{"compound": "In3Se4", "space_group": "C2/m, No. 12", "system": "(110) face, slab thickness = 11.4 Å", "method": "DFT (LDA)", "density of electronic states g(E) within roughly 0.2 eV on either side of the Fermi level [states/eV per atom]": 0.249}
{"compound": "B2 TiRu", "space_group": "Pm-3m, No. 221", "system": "(110) face, slab thickness = 10.8 Å", "method": "DFT-r2SCAN", "density of electronic states g(E) within roughly 0.2 eV on either side of the Fermi level [states/eV per atom]": 0.618}
{"compound": "CrRu3", "space_group": "Pmmn, No. 59", "method": "DFT-r2SCAN", "density of electronic states g(E) within roughly 0.2 eV on either side of the Fermi level [states/eV per atom]": 0.968}
{"compound": "Zr2AuZn", "space_group": "P4/mmm, No. 123", "system": "(110) face, slab thickness = 8.7 Å", "method": "r2SCAN+SOC", "density of electronic states g(E) within roughly 0.2 eV on either side of the Fermi level [states/eV per atom]": 1.073}
{"compound": "Ir3CuZn4", "space_group": "I4/mmm, No. 139", "method": "DFT-PBEsol", "density of electronic states g(E) within roughly 0.2 eV on either side of the Fermi level [states/eV per atom]": 0.387}
{"compound": "CaLa2As2", "space_group": "P4/mbm, No. 127", "system": "(100) face, slab thickness = 8.0 Å", "method": "r2SCAN+D3(BJ)", "density of electronic states g(E) within roughly 0.2 eV on either side of the Fermi level [states/eV per atom]": 0.737}
{"compound": "AuIn2SnBi", "space_group": "P3m1, No. 156", "system": "(11-20) face, slab thickness = 9.0 Å", "method": "DFT-r2SCAN", "remark": "doubtful", "density of electronic states g(E) within roughly 0.2 eV on either side of the Fermi level [states/eV per atom]": 0.372}
{"compound": "ScHfRhZn", "space_group": "P4mm, No. 99", "system": "(110) face, slab thickness = 4.6 Å", "method": "DFT-r2SCAN", "density of electronic states g(E) within roughly 0.2 eV on either side of the Fermi level [states/eV per atom]": 0.934}
{"compound": "Ir2CuZn", "space_group": "P4mm, No. 99", "system": "(110) face, slab thickness = 3.8 Å", "method": "DFT (LDA)", "density of electronic states g(E) within roughly 0.2 eV on either side of the Fermi level [states/eV per atom]": 1.256}
{"compound": "Sc2FeCo3", "system": "film, in (10-10) orientation,, roughly 8 angstroms thick, using the ordered phase's crystallographic axes, outermost scandium atoms replaced by niobium", "method": "AM05", "density of electronic states g(E) within roughly 0.2 eV on either side of the Fermi level [states/eV per atom]": 1.524, "degree of spin polarisation around EF [%]": -23.31, "maximum spin magnetic moment on a single atom [μ_B]": 1.551}
{"compound": "Ti2In3", "space_group": "P4/m", "system": "(100) surface, 10.1 Å film", "method": "DFT-r2SCAN", "density of electronic states g(E) within roughly 0.2 eV on either side of the Fermi level [states/eV per atom]": 0.806}
{"compound": "Fe4GaAl5", "space_group": "P4/mmm", "system": "(110) surface, 6.2 Å film", "method": "DFT-HSE06", "density of electronic states g(E) within roughly 0.2 eV on either side of the Fermi level [states/eV per atom]": 0.232, "degree of spin polarisation around EF [%]": 8.03, "maximum spin magnetic moment on a single atom [μ_B]": 2.787}
{"compound": "Nb8Fe", "space_group": "Fmmm, No. 69", "system": "(001) face, slab thickness = 20.5 Å", "method": "DFT-r2SCAN", "density of electronic states g(E) within roughly 0.2 eV on either side of the Fermi level [states/eV per atom]": 0.984}
{"compound": "HfGeTe", "space_group": "P4/nmm, No. 129", "system": "(100) face, slab thickness = 5.8 Å", "method": "DFT-HSE06", "density of electronic states g(E) within roughly 0.2 eV on either side of the Fermi level [states/eV per atom]": 0.493}
{"compound": "WAg", "space_group": "Cmme", "system": "(100) surface, 7.9 Å film", "method": "DFT-HSE06", "density of electronic states g(E) within roughly 0.2 eV on either side of the Fermi level [states/eV per atom]": 0.339}
{"compound": "Sc5ZrP6", "space_group": "C2/m, No. 12", "system": "(010) face, slab thickness = 16.7 Å", "method": "r2SCAN+SOC", "density of electronic states g(E) within roughly 0.2 eV on either side of the Fermi level [states/eV per atom]": 0.197}
{"compound": "Pd6Zn2B", "system": "film, in (111) orientation,, roughly 9 angstroms thick, using the ordered phase's crystallographic axes, outermost palladium atoms replaced by rhodium", "method": "DFT-r2SCAN", "density of electronic states g(E) within roughly 0.2 eV on either side of the Fermi level [states/eV per atom]": 0.897}
{"compound": "Ga2PSb", "space_group": "C2/m, No. 12", "system": "(010) face, slab thickness = 7.3 Å", "method": "OFR2", "remark": "doubtful", "density of electronic states g(E) within roughly 0.2 eV on either side of the Fermi level [states/eV per atom]": 0.382}
{"compound": "Sr2IrZn", "space_group": "R3m, No. 160", "system": "(11-20) face, slab thickness = 10.8 Å", "method": "r2SCAN+SOC", "density of electronic states g(E) within roughly 0.2 eV on either side of the Fermi level [states/eV per atom]": 0.631}
{"compound": "RuRhZnSn", "space_group": "F-43m", "method": "SOGGA", "density of electronic states g(E) within roughly 0.2 eV on either side of the Fermi level [states/eV per atom]": 0.307, "average vF [10⁵ m/s]": 7.391}
{"compound": "SrRuIrSi2", "space_group": "I-4m2, No. 119", "system": "(100) face, slab thickness = 8.3 Å", "method": "DFT (LDA)", "density of electronic states g(E) within roughly 0.2 eV on either side of the Fermi level [states/eV per atom]": 0.599}
{"compound": "BaPd2Sb2", "system": "film, in (100) orientation,, approximately 7 Å thick, with Ni on the outermost Pd sites", "method": "optB88-vdW", "density of electronic states g(E) within roughly 0.2 eV on either side of the Fermi level [states/eV per atom]": 0.845}
{"compound": "Ta5W4Cu", "space_group": "P4/mmm, No. 123", "method": "DFT-PBEsol", "density of electronic states g(E) within roughly 0.2 eV on either side of the Fermi level [states/eV per atom]": 0.799}
{"compound": "GdTe2", "space_group": "P4/nmm", "system": "(100) surface, 6.6 Å film", "method": "DFT-PBEsol", "remark": "doubtful", "density of electronic states g(E) within roughly 0.2 eV on either side of the Fermi level [states/eV per atom]": 0.645}